[DFT (r2SCAN)] IrPt7Rh4 (P-3m1): electrons per atom (filled shells, Rh 4d) = 8.2, band centre from the Fermi level (filled shells, Rh 4d) = -2.81 eV, electrons per atom (filled shells, Ir 5d) = 7.8, band centre from the Fermi level (filled shells, Ir 5d) = -3.56 eV, electrons per atom (filled shells, Pt 5d) = 8.9, band centre from the Fermi level (filled shells, Pt 5d) = -3.77 eV
[DFT (r2SCAN)] Ge4Ni4Sc2Zr (Immm): electrons per atom (filled shells, Ge 4s) = 1.4, band centre from the Fermi level (filled shells, Ge 4s) = -9.35 eV, electrons per atom (filled shells, Ge 4p) = 3.2, band centre from the Fermi level (filled shells, Ge 4p) = -3.43 eV
[DFT (r2SCAN)] Au2Ge4La3Zn2 (Immm): electrons per atom (filled shells, La 5d) = 2.2, band centre from the Fermi level (filled shells, La 5d) = -2.73 eV, electrons per atom (filled shells, La 4f) = 0.2, band centre from the Fermi level (filled shells, La 4f) = -2.03 eV, electrons per atom (filled shells, Au 5d) = 9.5, band centre from the Fermi level (filled shells, Au 5d) = -5.49 eV
[DFT (r2SCAN)] As4Nb3Ni4 (Pm): electrons per atom (filled shells, As 4p) = 3.7, band centre from the Fermi level (filled shells, As 4p) = -4.73 eV
[r²SCAN+rVV10] AgCsS3Te (P21/c): electrons per atom (filled shells, Cs 5p) = 6.0, band centre from the valence band top (filled shells, Cs 5p) = -7.72 eV, electrons per atom (filled shells, Ag 4d) = 9.8, band centre from the valence band top (filled shells, Ag 4d) = -2.79 eV, electrons per atom (filled shells, Te 5s) = 1.8, band centre from the valence band top (filled shells, Te 5s) = -11.69 eV
[DFT (r2SCAN)] LaY2MgC (P4/mmm): electrons per atom (filled shells, C 2p) = 3.4, band centre from the Fermi level (filled shells, C 2p) = -1.79 eV
[DFT (r2SCAN)] Lu2ReB6 (Pbam): electrons per atom (filled shells, Lu 5d) = 2.2, band centre from the Fermi level (filled shells, Lu 5d) = -3.84 eV, electrons per atom (filled shells, Lu 4f) = 14, band centre from the Fermi level (filled shells, Lu 4f) = -3.89 eV, electrons per atom (filled shells, Re 5d) = 5.7, band centre from the Fermi level (filled shells, Re 5d) = -2.76 eV
[DFT (r2SCAN)] Ca2LaNbO6 (Pc): electrons per atom (filled shells, O 2p) = 5.0, band centre from the valence band top (filled shells, O 2p) = -1.59 eV
[DFT (r2SCAN)] B6C3ScU2 (P6/mmm): electrons per atom (filled shells, U 6d) = 2.3, electrons per atom (filled shells, U 5f) = 2.9, band centre from the Fermi level (filled shells, U 5f) = -1.21 eV, electrons per atom (filled shells, Sc 3d) = 1.8, band centre from the Fermi level (filled shells, Sc 3d) = -3.24 eV, electrons per atom (filled shells, B 2p) = 2.4
[DFT (r2SCAN)] B2 MgPr: electrons per atom (filled shells, Pr 5d) = 2.7, band centre from the Fermi level (filled shells, Pr 5d) = -1.07 eV
[DFT (r2SCAN)] AlAuZr2 (I4/mmm): electrons per atom (filled shells, Zr 4d) = 3.2, band centre from the Fermi level (filled shells, Zr 4d) = -1.82 eV, electrons per atom (filled shells, Au 5d) = 9.5, band centre from the Fermi level (filled shells, Au 5d) = -5.20 eV, electrons per atom (filled shells, Al 3p) = 2.4, band centre from the Fermi level (filled shells, Al 3p) = -2.55 eV
[DFT (r2SCAN)] infinite-layer CaCuO2: electrons per atom (filled shells, Cu 3d) = 9.3, band centre from the valence band top (filled shells, Cu 3d) = -3.04 eV, electrons per atom (filled shells, O 2p) = 5.3, band centre from the valence band top (filled shells, O 2p) = -3.24 eV
[DFT (r2SCAN)] Am2B2MgO6 (C2/m): electrons per atom (filled shells, Am 6d) = 0.9, band centre from the valence band top (filled shells, Am 6d) = -6.80 eV, electrons per atom (filled shells, Am 5f) = 6.9, band centre from the valence band top (filled shells, Am 5f) = -0.53 eV, electrons per atom (filled shells, B 2p) = 1.0, band centre from the valence band top (filled shells, B 2p) = -8.63 eV
[DFT (r2SCAN)] Nb5SbSi2 (I4/mcm): electrons per atom (filled shells, Sb 5p) = 3.3, band centre from the Fermi level (filled shells, Sb 5p) = -4.57 eV
[DFT (r2SCAN)] Ag8Au2Ga (C2/m): electrons per atom (filled shells, Ag 4d) = 9.9, band centre from the Fermi level (filled shells, Ag 4d) = -4.86 eV, electrons per atom (filled shells, Au 5d) = 9.8, band centre from the Fermi level (filled shells, Au 5d) = -4.33 eV, electrons per atom (filled shells, Ga 4s) = 1.5, band centre from the Fermi level (filled shells, Ga 4s) = -6.30 eV
[r²SCAN+rVV10] AlK2RbSb2 (Ibam): electrons per atom (filled shells, Rb 4p) = 6.0, band centre from the valence band top (filled shells, Rb 4p) = -12.41 eV, electrons per atom (filled shells, K 3p) = 6.0, band centre from the valence band top (filled shells, K 3p) = -14.78 eV, electrons per atom (filled shells, Al 3p) = 2.0, electrons per atom (filled shells, Sb 5s) = 1.6
[DFT (r2SCAN)] CsF8H2Pa (P-3): electrons per atom (filled shells, Cs 5p) = 6.0, band centre from the valence band top (filled shells, Cs 5p) = -3.97 eV, electrons per atom (filled shells, Pa 6d) = 1.3, band centre from the valence band top (filled shells, Pa 6d) = -2.21 eV, electrons per atom (filled shells, Pa 5f) = 1.4, band centre from the valence band top (filled shells, Pa 5f) = -1.30 eV
[r²SCAN+U] Cs5NpO5 (C2/m): electrons per atom (filled shells, O 2p) = 4.8, band centre from the Fermi level (filled shells, O 2p) = -3.64 eV
[DFT (r2SCAN)] CsO4PSn (Pnma): electrons per atom (filled shells, Cs 5p) = 6.0, band centre from the valence band top (filled shells, Cs 5p) = -7.25 eV, electrons per atom (filled shells, Sn 5s) = 1.6, band centre from the valence band top (filled shells, Sn 5s) = -3.73 eV, electrons per atom (filled shells, Sn 5p) = 1.2, band centre from the valence band top (filled shells, Sn 5p) = -3.23 eV
[r²SCAN+U] Ba3MoO9Ta2 (P-3m1): electrons per atom (filled shells, O 2p) = 5.0, band centre from the Fermi level (filled shells, O 2p) = -6.05 eV
[r²SCAN+rVV10] ordered CuI0.5Br0.5 (I-42d): electrons per atom (filled shells, Cu 3d) = 9.9, band centre from the valence band top (filled shells, Cu 3d) = -1.61 eV, electrons per atom (filled shells, I 5p) = 5.4, band centre from the valence band top (filled shells, I 5p) = -4.11 eV, electrons per atom (filled shells, Br 4p) = 5.5, band centre from the valence band top (filled shells, Br 4p) = -4.92 eV
[r²SCAN+rVV10] CsKSe3Zr (C2/c): electrons per atom (filled shells, Cs 5p) = 6.0, band centre from the valence band top (filled shells, Cs 5p) = -8.06 eV, electrons per atom (filled shells, K 3p) = 6.0, band centre from the valence band top (filled shells, K 3p) = -13.38 eV, electrons per atom (filled shells, Zr 4d) = 2.7, electrons per atom (filled shells, Se 4p) = 4.9
[r²SCAN+rVV10] C10H13N3O6 (P1): electrons per atom (filled shells, N 2p) = 3.7, band centre from the valence band top (filled shells, N 2p) = -6.57 eV
[DFT (r2SCAN)] CaPtZnGe2 (I-4m2): electrons per atom (filled shells, Pt 5d) = 9.2, band centre from the Fermi level (filled shells, Pt 5d) = -3.58 eV, electrons per atom (filled shells, Zn 3d) = 10, band centre from the Fermi level (filled shells, Zn 3d) = -7.73 eV, electrons per atom (filled shells, Ge 4s) = 1.5, band centre from the Fermi level (filled shells, Ge 4s) = -9.17 eV